{"formula": "Sr2FeNiO6", "sg": "Fm-3m", "case": "neutral Ni-site vacancy, 40-atom cell, μi = μi(pure element)", "xc": "HSE06", "remark": "doubtful: it includes the strain energy of another functional's geometry", "formation enthalpy [eV]": 7.58}
{"formula": "Sn2Ge4SeTe5", "sg": "P1", "case": "neutral Te-site vacancy (site 5 of 5), 24-atom cell, μi = μi(pure element)", "xc": "HSE06", "remark": "doubtful: it includes the strain energy of another functional's geometry", "formation enthalpy [eV]": 1.15}
{"formula": "Cd4Hg3Se3Te4", "sg": "Cm", "case": "neutral Cd-site vacancy (site 3 of 4), 42-atom cell, μi = μi(pure element)", "xc": "rev-vdW-DF2", "remark": "doubtful: it includes the strain energy of another functional's geometry", "formation enthalpy [eV]": 2.56}
{"formula": "TaMo3Se7Te", "sg": "Cm", "case": "neutral Mo-site vacancy (next to 6 Se), 24-atom cell, μi = μi(pure element)", "xc": "mBEEF", "remark": "doubtful: it includes the strain energy of another functional's geometry", "formation enthalpy [eV]": 3.99}
{"formula": "Sn5Ge9Si2", "sg": "Cm", "case": "neutral Ge-site vacancy (site 7 of 9), 48-atom cell, μi = μi(pure element)", "xc": "r²SCAN", "formation enthalpy [eV]": 2.67}
{"formula": "SrYGa", "sg": "P4/nmm", "case": "neutral Y vacancy, 24-atom cell, from the pure elements", "xc": "r²SCAN", "formation enthalpy [eV]": 2.44}
{"formula": "La2Au3Zn6", "sg": "P31m", "case": "neutral antisite La on the Zn sublattice (8-fold site), 33-atom cell, μi = μi(pure element)", "xc": "r²SCAN", "remark": "doubtful", "formation enthalpy [eV]": 0.90}
{"formula": "Ag2CdSnS2Se2", "sg": "C2", "case": "neutral Ag-site vacancy, 32-atom cell, μi = μi(pure element)", "xc": "MACE-MPA-0 (machine-learned potential)", "formation enthalpy [eV]": 0.62}